DFT results

We ran HSE06 on barium incorporated on the germanium sublattice in zinc-blende GeSi (remark: a further charge may be stable) and found that its highest stable charge state is 0.00 e. When tungsten incorporated on the hafnium sublattice in monoclinic hafnium zirconate [P2_1] (chemically ordered alloy) is calculated with r2SCAN with HSE06 band edges, the highest stable charge state is 2 e and the lowest stable charge state is -4 e. We ran r2SCAN+rVV10 with HSE06 band edges on arsenic incorporated on the tungsten sublattice in 2H-tungsten(IV) sulfide (remark: a further charge may be stable; this method missed its lab check) and found that its highest stable charge state is 0.00 e and its lowest stable charge state is -1 e. We ran r2SCAN with HSE06 band edges on copper in an interstitial position in β-gallium sesquioxide (remark: a lower state may be missing; the carriers may be the host's own; a charge may not be stable; a further charge may be stable) and found that its highest stable charge state is 3 e. When tantalum in an interstitial position in cubic In4AsP3 [P-43m] (chemically ordered alloy) is calculated with HSE06 (remark: a lower state may be missing; a charge may not be stable; this method missed its lab check), the highest stable charge state is 5 e. When carbon incorporated on the strontium sublattice in tausonite (strontium titanium trioxide) is calculated with r2SCAN with HSE06 band edges (remark: a further charge may be stable), the highest stable charge state is 2 e and the lowest stable charge state is 0.00 e. We ran DD-RSH-CAM on nitrogen in an interstitial position in cubic AlIn3As4 [P-43m] (chemically ordered alloy) (remark: a lower state may be missing; this method missed its lab check) and found that its highest stable charge state is 1 e and its lowest stable charge state is -1 e. We ran r2SCAN with HSE06 band edges on interstitial Ta in GeSi3 [P-4m2] (an ordered alloy) (remark: a lower state may be missing; a further charge may be stable; this method missed its lab check) and found that its highest stable charge state is 1 e and its lowest stable charge state is 0.00 e. When hafnium incorporated on the carbon sublattice in 4H-carborundum [P6_3mc] (at the 2b Wyckoff position with 4 Si nearest neighbours, average distance 1.88 Å) is calculated with DD-RSH-CAM, the highest stable charge state is 3 e and the lowest stable charge state is -1 e. When boron incorporated on the oxygen sublattice in anatase titanium(IV) oxide is calculated with r2SCAN with HSE06 band edges, the highest stable charge state is 5 e and the lowest stable charge state is 0.00 e. When silver in an interstitial position in monoclinic Al7InN8 [Cm] (chemically ordered alloy) is calculated with r2SCAN with HSE06 band edges (remark: a lower state may be missing; a further charge may be stable), the highest stable charge state is 1 e and the lowest stable charge state is 0.00 e. We ran r2SCAN with HSE06 band edges on interstitial H in BN [F-43m] (remark: not checked against measurements) and found that its highest stable charge state is 1 e and its lowest stable charge state is -1 e. When ruthenium in an interstitial position in tetragonal barium metatitanate is calculated with HSE06 (remark: the perfect host is probably unstable at 0 K; a further charge may be stable; a lower state may be missing; this method missed its lab check), the highest stable charge state is 4 e and the lowest stable charge state is 0.00 e. When interstitial O in 2H-MoSe2 [P63/mmc] is calculated with DD-RSH-CAM (remark: a lower state may be missing; a charge may not be stable; this method missed its lab check), the highest stable charge state is 0.00 e and the lowest stable charge state is -1 e. We ran HSE06 on lithium in an interstitial position in orthorhombic zirconium(IV) oxide [Pca2_1] (remark: the carriers may be the host's own; a lower state may be missing; a further charge may be stable; this method missed its lab check) and found that its highest stable charge state is 1 e and its lowest stable charge state is 0.00 e. When nickel in an interstitial position in tetragonal hafnium(IV) oxide is calculated with DD-RSH-CAM (remark: a further charge may be stable; a lower state may be missing; this method missed its lab check), the highest stable charge state is 4 e and the lowest stable charge state is -2 e. We ran HSE06 on substitutional cadmium in diamond cubic elemental silicon [Fd-3m] and found that its highest stable charge state is 1 e. When substitutional strontium in diamond-cubic germanium is calculated with DD-RSH-CAM (remark: a further charge may be stable; this method missed its lab check), the highest stable charge state is 0.00 e and the lowest stable charge state is -2 e. When Bi on Y's site in cubic Y2O3 [Ia-3] (on the 8a site with 6 O neighbours at a mean 2.28 Å) is calculated with r2SCAN with HSE06 band edges (remark: a further charge may be stable), the highest stable charge state is 2 e and the lowest stable charge state is -2 e. When interstitial Zn in B4C [Cm] is calculated with r2SCAN with HSE06 band edges (remark: a lower state may be missing), the highest stable charge state is 2 e and the lowest stable charge state is -2 e. We ran r2SCAN with HSE06 band edges on boron incorporated on the aluminum sublattice in Y3Al5O12 garnet (24d Wyckoff site with 4 oxygen neighbors, average site–O distance 1.77 Å) and found that its highest stable charge state is 2 e and its lowest stable charge state is 0.00 e. When Ru on Ta's site in B-Ta2O5 [C2/c] is calculated with DD-RSH-CAM (remark: a further charge may be stable), the highest stable charge state is 3 e and the lowest stable charge state is -3 e. When Sn on Pb's site in tetragonal PbTiO3 [P4mm] is calculated with r2SCAN with HSE06 band edges, the highest stable charge state is 2 e and the lowest stable charge state is 0.00 e. We ran r2SCAN+rVV10 with HSE06 band edges on lithium incorporated on the cadmium sublattice in hexagonal cadmium(II) selenide (remark: this method missed its lab check) and found that its highest stable charge state is 0.00 e and its lowest stable charge state is -1 e. When phosphorus in an interstitial position in α-trisilicon tetranitride [P31c] is calculated with HSE06 (remark: a lower state may be missing; a further charge may be stable; this method missed its lab check), the highest stable charge state is 3 e and the lowest stable charge state is -3 e. We ran HSE06 on potassium incorporated on the tin sublattice in tetragonal tin(II) oxide (remark: this method missed its lab check) and found that its highest stable charge state is 0.00 e and its lowest stable charge state is -1 e. When beryllium incorporated on the aluminum sublattice in monoclinic Al7GaN8 [Cm] (ordered-alloy cell, site 4b, N coordination number 4, mean interatomic distance to these N atoms 1.89 Å) is calculated with r2SCAN with HSE06 band edges (remark: a further charge may be stable; this method missed its lab check), the highest stable charge state is 0.00 e and the lowest stable charge state is -1 e. When iron in an interstitial position in molybdenite (moly disulfide) [P6_3/mmc] is calculated with HSE06 (remark: a lower state may be missing; this method missed its lab check), the highest stable charge state is 2 e and the lowest stable charge state is 0.00 e. We ran HSE06 on substitutional Mn on the Hf site in freestanding 1T-HfS2 monolayer and found that its most positive stable charge state is 0.00 e and its most negative stable charge state is -2 e. We ran HSE06 on germanium incorporated on the arsenic sublattice in cubic boron monoarsenide [F-43m] (remark: not checked against measurements) and found that its highest stable charge state is 0.00 e and its lowest stable charge state is -1 e. When interstitial Cl in rhombohedral Bi2Te3 [R-3m] is calculated with HSE06 (remark: a lower state may be missing; this method missed its lab check), the highest stable charge state is 1 e and the lowest stable charge state is -1 e. We ran r2SCAN with HSE06 band edges on vanadium incorporated on the zinc sublattice in rhombohedral IGZO [R3m] (remark: a further charge may be stable; this method missed its lab check) and found that its highest stable charge state is 3 e and its lowest stable charge state is 0.00 e.